potassium cobalt fluoride (KCo2F6) in C2/m, no. 12 | r²SCAN+U | distance to the next valence band of its spin: 0.03 eV
rubidium nickel tin fluoride (Rb2NiSnF6) in Fm-3m, no. 225 | r²SCAN+U | distance to the next valence band of its spin: 0.33 eV
CsKCd2BiSb in P3m1, no. 156 | r²SCAN+rVV10 | absorption of a small sphere in water (400 to 700 nm): 9.8 μm²/μm³ | absorption of a small sphere in water (700 to 1350 nm): 2.7 μm²/μm³
zinc manganese protactinium oxide (ZnMnPa2O8) in C2, no. 5 | HSE | theoretical least direct gap: 3.19 eV | theoretical band gap with spin-orbit coupling: 3.09 eV
barium indium chromium fluoride (BaInCrF6) in P3m1, no. 156 | r²SCAN+U | electron density of states mass: 6.3 m_e | effective density of conduction states at 300 K: 3.9e+20 per cm³ | distance to the next conduction band of its spin: 0.08 eV | distance to the conduction bottom of the other spin: 0.83 eV | hole mass: 2.5 m_e | hole density of states mass: 2.6 m_e
barium nickel silicide (BaNi3Si2) in C2/m, no. 12 | r²SCAN | states at the Fermi level per eV per atom of its element (Ba 5d): 0.56 | states at the Fermi level per eV per atom of its element (Ni 3d): 0.57 | states at the Fermi level per eV per atom of its element (Si 3p): 0.49
vanadium chromium boride (V9Cr3B8) in P2/m, no. 10 | r²SCAN | energy of formation: -0.73 eV/atom
Ti4TaNb in P-1 | r²SCAN | resistivity times mean free path along worst axis: 15.3 ×10⁻¹⁶ Ω m²